Within DFT (LDA), monoclinic strontium metavanadate (110) in No. 12 (thickness t = 13.4 Å) is found to have a conduction band minimum below the vacuum level of 4.47 eV. Measurements on ZrO2 (phase not stated) find an electron affinity of 2.07 eV. Within DFT (LDA), polar orthorhombic zirconia (110) (thickness t = 3.6 Å) is found to have a conduction band minimum below the vacuum level of 2.91 eV. Within HISS, monoclinic ordered Cs0.6Rb0.4I (100) in No. 12 (thickness t = 7.6 Å) is found to have a conduction band minimum below the vacuum level of 1.74 eV. The (100) surface of ScSeS in P-1 (11.2 Å film) was studied in HSE12, where its conduction band minimum below the vacuum level equals 3.33 eV. A neutral missing chlorine atom in a sheet of TeAsCl (36-atom supercell) was studied in DFT-PBEsol (remark: doubtful), where its conduction band minimum below the vacuum level equals 5.41 eV. tetragonal ordered Hg0.8Zn0.2S (100) in No. 119 (thickness t = 6.1 Å) was studied in DFT-HSE06, where its conduction band minimum below the vacuum level equals 4.18 eV. The (110) surface of NiTeO4 in Imma (4.3 Å film) was studied in HISS (remark: not the ground state), where its conduction band minimum below the vacuum level equals 4.34 eV. rhombohedral ordered In0.5Ga0.5O (11-20) in No. 166 (thickness t = 6.0 Å) was studied in r²SCAN+D3(BJ)-ATM, where its conduction band minimum below the vacuum level equals 4.35 eV. Within DFT-r2SCAN, orthorhombic ordered Mg0.2Zn0.8S0.8Se0.2 (100) in No. 44 (thickness t = 7.7 Å) is found to have a conduction band minimum below the vacuum level of 3.33 eV. The (001) surface of InHBr in C2/m (8.9 Å film) was studied in HSE03, where its conduction band minimum below the vacuum level equals 2.58 eV. Within DFT-HSE06, iodine on the bromine site (next to 2 Lu) in a sheet of LuScS2Br2 (1 out of 12) (remark: doubtful) is found to have a conduction band minimum below the vacuum level of 4.04 eV. A freestanding sheet of rhombohedral InGaSSe2 in No. 160 (3-layer-thick film) was studied in HSE06+D3(BJ) (remark: doubtful: the run may have ended in a false, metastable or unconverged electronic or spin state), where its conduction band minimum below the vacuum level equals 3.87 eV. Within HISS, monoclinic NbVO5 (010) in No. 11 (thickness t = 7.4 Å) is found to have a conduction band minimum below the vacuum level of 4.50 eV. Within DFT-r2SCAN, orthorhombic Sc2SbBi (010) in No. 57 (thickness t = 3.6 Å) is found to have a conduction band minimum below the vacuum level of 4.68 eV. tetragonal TbAgTe2 (100) in No. 113 (thickness t = 13.9 Å) was studied in DFT-HSE06 (remark: not the ground state), where its conduction band minimum below the vacuum level equals 4.46 eV. Within DFT-r2SCAN, the (100) surface of Mg2CdZn2Se5 in I-4m2 (8.2 Å film) is found to have a conduction band minimum below the vacuum level of 3.67 eV. Within DFT-HSE06, orthorhombic InGa2P2Sb (010) in No. 44 (thickness t = 8.2 Å) is found to have a conduction band minimum below the vacuum level of 3.82 eV. rhombohedral PbSnPo2 (10-10) in No. 166 (thickness t = 8.0 Å) was studied in DFT-r2SCAN, where its conduction band minimum below the vacuum level equals 4.01 eV. Within N12-SX, monoclinic LuHOSe (100) in No. 11 (thickness t = 15.2 Å) is found to have a conduction band minimum below the vacuum level of 2.33 eV. Within vdW-DF2, monoclinic Ba2CN2I2 (010) in No. 12 (thickness t = 11.9 Å) is found to have a conduction band minimum below the vacuum level of 2.47 eV. A freestanding sheet of monoclinic BiSbSeTe2 in No. 8 (layer number N = 1) was studied in r²SCAN+rVV10 (remark: doubtful), where its conduction band minimum below the vacuum level equals 4.70 eV. orthorhombic FrCuO2 (100) in No. 63 (thickness t = 13.7 Å) was studied in DFT-r2SCAN, where its conduction band minimum below the vacuum level equals 2.70 eV. Experimentally, ZnTe (F-43m) has an electron affinity of 3.5 eV (approximate value). tetragonal zinc telluride (100) in No. 136 (thickness t = 11.1 Å) was studied in DFT (LDA), where its conduction band minimum below the vacuum level equals 4.04 eV. A freestanding sheet of monoclinic Ge2PtSe2Te2 in No. 12 (layer number N = 1) was studied in r²SCAN+rVV10, where its conduction band minimum below the vacuum level equals 4.68 eV. rhombohedral ordered Hg0.8Zn0.2Se0.4Te0.6 (11-20) in No. 160 (thickness t = 6.6 Å) was studied in HISS, where its conduction band minimum below the vacuum level equals 3.98 eV. Within DFT-HSE06, the (10-10) surface of BaHfS3 in R-3c (6.1 Å film) is found to have a conduction band minimum below the vacuum level of 3.52 eV. orthorhombic V2HfMoO8 (100) in No. 35 (thickness t = 9.8 Å) was studied in DFT-HSE06 (remark: doubtful), where its conduction band minimum below the vacuum level equals 5.90 eV. A freestanding sheet of orthorhombic WSSe in No. 51 (2-layer-thick film) was studied in DFT-r2SCAN, where its conduction band minimum below the vacuum level equals 3.87 eV. Within r²SCAN+rVV10, rhombohedral MgLa2MnO6 (11-20) in No. 148 (thickness t = 8.2 Å) is found to have a conduction band minimum below the vacuum level of 4.12 eV. trigonal Cd2HgS3 (11-20) in No. 156 (thickness t = 8.3 Å) was studied in PBEsol+D3(BJ), where its conduction band minimum below the vacuum level equals 4.24 eV. Within DFT-r2SCAN, the (100) surface of Na2HgSe2 in I4/mmm (10.6 Å film) is found to have a conduction band minimum below the vacuum level of 3.48 eV. Within DFT-HSE06, hexagonal ordered CaCuP0.5As0.5 (11-20) in No. 187 (thickness t = 8.1 Å) is found to have a conduction band minimum below the vacuum level of 2.68 eV.